Calculated properties

WC gives B2 NiAl [Pm-3m] a N(E) within ~0.4 eV of E_F of 0.440 states/eV per atom.
r2SCAN+D3(BJ) predicts that YAlN2 [Pna2_1] has an electron effective mass of 0.83 m0.
r2SCAN+D3(BJ)-ATM predicts that Zr incorporated on the W sublattice (Zr_{W}) (site 2 of 2) in W2TiMoSe8 [Cm] (1 in 4) (remark: doubtful: it includes the strain energy of another functional's geometry) has a ΔE_sub of -1.31 eV.
HSEsol+SOC gives Zr2NiCu [P21/m] a calculated band gap of 0.00 eV.
rMS-RPBEl predicts that N incorporated on the S sublattice (N_{S}) (site 2 of 3) in gamma-Li3PS4 (1 in 16) (remark: doubtful: it includes the strain energy of another functional's geometry) has a ΔE_sub of 2.27 eV.
WC gives Rb3Ag3As2 [R-3m] an electron effective mass of 0.29 m0.
DFT-HSE06 predicts that an ordered Hg0.2Zn0.8S0.4Te0.6(010) slab [Cm] (4.1 Å film) has an average nearest-neighbor distance of 2.395 Å, a height difference between the highest and lowest nuclei in the film of 3.167 Å and a minimum nearest-neighbour distance of 2.251 Å.
DFT (LDA) gives I incorporated on the Se sublattice (I_{Se}) (site 2 of 2) in ordered ZnS0.25Se0.25Te0.5 [R3m] (1 in 6) (remark: doubtful: it includes the strain energy of another functional's geometry) a ΔE_sub of 1.37 eV.
DFT-r2SCAN gives a NbW2Mo8(001) slab [C2/m] (11.9 Å film) a N(E) within ~0.2 eV of E_F of 0.632 states/eV per atom.
PET-OMat-S (machine-learned potential) predicts that SnSi4C3Ge2 [Imm2] (remark: doubtful: it includes the strain energy of another functional's geometry) has a formation energy of 0.25 eV/atom.
DFT-PBEsol gives a TiTa2Ru5Al2(101) slab [P4/mmm] (12.1 Å film) a specific surface energy of 3.19 J/m2.
SevenNet-l3i5+D3(BJ) (machine-learned potential) predicts that a neutral In vacancy (site 1 of 4) in In4Al3As6Sb [Cm] (42-atom cell, from the pure elements) has a formation enthalpy of 1.86 eV.